Simulation summary

BaMo2O2(P2O7)2 (P21/c), (10-2) slab, top layer O (out of 3 O), then 2 O (out of 3 O) and P
functional: r2SCAN+U
surface energy: 0.58 J/m²